Calculated properties

| Formula | Method | Remark | Result |
|---|---|---|---|
| orthorhombic AlInN₂ (100) [wurtzite (11-20)] on a tetragonal ZnGa₂Se₄ (100) substrate | r²SCAN+rVV10 | - | work of separation 0.483 J/m²; shortest distance across 2.51 Å; interface dipole 0.534 eV |
| tetragonal CuInSe₂ (103) covered by layered LiNbO₂ (0001) | r²SCAN+rVV10 with HSE06 band edges | - | valence offset (film less substrate) 0.207 eV; conduction offset (film less substrate) 1.82 eV |
| monoclinic BiSe₂ (100) on an anti-bixbyite Mg₃P₂ (110) substrate | r²SCAN+rVV10 | - | work of separation 1.14 J/m²; shortest distance across 2.31 Å; interface dipole 0.213 eV |
| rhombohedral MgAl₂Se₄ (0001) on an orthorhombic ScAlN₂ (110) [wurtzite (10-10)] substrate, fit 2 | r²SCAN+rVV10 | - | work of separation 0.422 J/m²; shortest distance across 3.13 Å; interface dipole -0.0122 eV |
| pyrite-type PdAs₂ (100) on a tetragonal LaOF (001) substrate, fit 3 | r²SCAN+rVV10 | this method failed a lab check: work of separation | work of separation 0.706 J/m² |
| orthorhombic Pd₃S (001) on a monoclinic Al₂O₃ (100) substrate | r²SCAN+rVV10 | this method failed a lab check: work of separation | work of separation 0.811 J/m² |
| Co (0001)/SrO (110) stack | r²SCAN+rVV10 | - | spacing 2.46 Å |
| R-3m KLuS2(0001) on Pnnm Bi2O2S(021) | r²SCAN+rVV10 | - | work of separation 0.719 J/m²; shortest distance across 2.60 Å; interface dipole -2.42 eV |
| Ca₀.₅Sr₀.₅ZrO₃/KNbO₃ heterostructure, (001) orientation, at the in-plane lattice constant of KNbO₃ | a dielectric-dependent hybrid + spin-orbit coupling | this method failed a lab check: barrier for electrons | electron barrier from the first layer into the second -2.57 eV |
| P4/nmm BiOF(001) on Pa-3 PtP2(100) | r²SCAN+rVV10 with HSE06 band edges | - | valence offset (film less substrate) -2.45 eV; conduction offset (film less substrate) -0.00276 eV |
| BaTiO3/Ba0.5Pb0.5TiO3 on SrTiO3(001) | a dielectric-dependent hybrid + spin-orbit coupling | - | hole barrier from the first layer into the second -0.784 eV; calculated first layer's gap 3.20 eV; calculated second layer's gap 2.46 eV |
| tetragonal SnO₂ (100) on a trigonal CaZn₂P₂ (101̄1) substrate | r²SCAN+rVV10 | - | work of separation 0.775 J/m²; shortest distance across 2.10 Å; interface dipole 1.74 eV |